r2SCAN+SOC predicts that Cu_Mg^{0} (next to 1 Cu, 12 Mg and 1 Y) in intermetallic Mg11YCu [C2/m] (52 atoms/cell) has a density of states within about 0.4 eV of the Fermi level of 0.466 states/eV per atom. DFT-r2SCAN gives a neutral K vacancy (8-fold site) in K3CrO8 [I-42m] (24-atom cell) a largest spin moment on one atom of 1.166 μB. DFT-r2SCAN gives a neutral Fr vacancy in Fr2NaAsBr6 [Fm-3m] (40-atom cell) a net spin moment of the cell of 1 μB and a largest spin moment on one atom of 0.034 μB. DFT-PBEsol predicts that the (001) face of MgCuP (magnesium copper phosphide) [P4/nmm] (slab thickness = 6.1 Å) (remark: doubtful: the gap is so narrow that the bands may be crossed or inverted) has a calculated smallest direct gap of 0.144 eV. HSEsol predicts that zinc metagermanate ilmenite(10-11) (slab thickness = 12.4 Å) has an ionization energy of 8.2 eV. DFT-HSE06 gives intermetallic V4WRu(101) [P4/mmm] (slab thickness = 11.3 Å) (remark: doubtful: it includes the strain energy of another functional's geometry) a surface energy of 3.3 J/m². DFT-r2SCAN gives Sr2AlO4 (strontium aluminum oxide) [I4/mmm] a density of states within about 0.2 eV of the Fermi level of 1.029 states/eV per atom. GW (G₀W₀@r2SCAN) predicts that a freestanding sheet of CoAlCl6 (cobalt aluminum chloride) [C2] (2-layer slab) has a calculated band gap of 4.5 eV. HSE06@PBE gives V_Te^{0} in MgZn2Se2Te [P21] (24 atoms/cell) a calculated widest gap near the Fermi level of 1.916 eV and a calculated gap between filled and empty levels of 1.916 eV. DFT-r2SCAN gives the (100) surface of LaVNiP2 [I-4m2] (3.8 Å film) a largest spin moment on one atom of 1.921 μB. SevenNet-0 (machine-learned potential) gives O_C (site 1 of 2) in Hf8C4N [R-3m] (on 1 of 8 sublattice sites) a substitution energy of -3.5 eV. r2SCANh predicts that AlB2AsPSb [Cm] has an energy of mixing from AlB2P2Sb and AlB2As2Sb in the P3m1 structure of 0.917 meV/atom. r2SCAN+rVV10 predicts that a neutral Sc vacancy in Sc2Co6B [Fm-3m] (36-atom cell, from the pure elements) (remark: doubtful: the cells may be in different spin or electronic states, so their differences needn't come from the stated change) has a formation energy of 1.3 eV. optPBE-vdW predicts that intermetallic La3RhAg2In3 [P-62m] has a density of states within about 0.2 eV of the Fermi level of 0.966 states/eV per atom. rVV10 gives HfZrTiS2Se4 [P-1] an energy of mixing from Hf2TiS2Se4 and Zr2TiS2Se4 in the C2/m structure of -0.019 meV/atom. PBEsol+SOC predicts that intermetallic Ru2Co(0001) [P-3m1] (slab thickness = 6.3 Å) has a work function of 5.4 eV.